First-principles data

* Ga4S4TeSe [Imm2]: DFT-LDA (remark: doubtful) m_h* (harmonic average over directions) 0.529 mₑ
* Sr3SiO [Imma]: HSE06 hybrid DFT heat of formation -1.36 eV per atom
* La2GaAl2Ge [P-6m2], -0.5% biaxial strain in the (0001) plane: HSE06 hybrid DFT minimum optical phonon frequency ω_min at the Γ point (imaginary modes negative) 22.66 cm⁻¹
* ScAgCd2 [Fm-3m]: WC N(E) within ~0.2 eV of E_F 0.454 states/eV per atom, mean Fermi velocity ⟨v_F⟩ 5.686 10⁵ m/s
* Mn4S3Te [Cm]: PBEsol+DMFT (remark: not the ground state) max. long-lived d moment (PM state) 4.827 μ_B, largest unscreened (instantaneous) d-shell local moment 4.845 μ_B
* MgCd2Te3 [Cmc21]: MACE-MPA-0 (machine-learned potential) (remark: without LO-TO splitting) highest optical phonon frequency at Γ 227 cm⁻¹
* La4Pt3O8 [I4/mmm]: DFT-LDA (remark: doubtful: it includes the strain energy of another functional's geometry) heat of formation -2.50 eV per atom
* TiMo3Se2Te6 [P3m1], [1-100] axis strained uniaxially by -1%: mBEEF N(E) within ~0.4 eV of E_F 0.251 states/eV per atom
* Ba4As2HBr [R-3m]: r2SCAN meta-GGA volume per atom 35.5 Å³ per atom
* TiTa2C2 [Immm]: DFT (PBEsol) N(E) within ~0.2 eV of E_F 0.473 states/eV per atom, G_H 127.2 GPa, VRH-averaged elastic modulus E 322.7 GPa, direction-averaged Drude plasma frequency 4.463 eV, direction-averaged ρλ 12.27 10⁻¹⁶ Ω m², isotropic Poisson ratio (VRH) 0.268
* CdHgS2 [C2], biaxial ε_∥ = +1.2%, (010) plane: HSE06 hybrid DFT calculated band gap 1.62 eV
* LiScPb2O6 [R3]: r2SCAN meta-GGA conduction-band effective mass 0.42 mₑ
* RbKAgP [P21/m]: PET-MAD-S 1.6 (machine-learned potential) bulk elastic modulus 24 GPa
* MgCd3SeTe3 [P3m1]: HSE06 hybrid DFT calculated band gap 1.41 eV
* Co3Ni [Pm-3m], at a pressure of 3 GPa: r2SCAN+SOC N(E) within ~0.2 eV of E_F 0.777 states/eV per atom, largest atomic spin magnetic moment 1.920 μ_B, maximum absolute m_orb over all atomic sites 0.070 μ_B
* LaPd5Al2 [I4/mmm]: DFT (PBEsol) volume per atom 16.1 Å³ per atom
* LiHSe (lithium hydrogen selenide) [Cc], +1.6% [001] uniaxial strain, lateral dimensions fixed: PET-OMat-S (machine-learned potential) (remark: doubtful: a control may not isolate what it is meant to, or may not be quite as described; without LO-TO splitting) highest optical phonon frequency at Γ 2302 cm⁻¹
* MgHg3S2Te2 [Pm], +0.8% biaxial strain in the (001) plane: DFT (PBEsol) (remark: without LO-TO splitting) highest optical phonon frequency at Γ 342 cm⁻¹
* MnCoPtNi [Pmmm], biaxial ε_∥ = +1.5%, (001) plane: MACE-MPA-0 (machine-learned potential) minimum optical phonon frequency ω_min at the Γ point (imaginary modes negative) 139.1 cm⁻¹
* InGa2Al2P5 [Imm2]: HSE06 hybrid DFT calculated band gap 2.25 eV
* VTaCSe2 [P3m1]: r2SCAN+D3(BJ) calculated band gap 0.00 eV
* Ba3ZnO4 [R-3c]: HSE12s calculated band gap 3.64 eV
* In2TeSe [P-6m2]: DD-RSH-CAM calculated E_g^dir 0.876 eV
* Rb2K2Sr3CaBi4 [Fmm2]: DFT (PBEsol) (remark: doubtful) m_h* (harmonic average over directions) 0.962 mₑ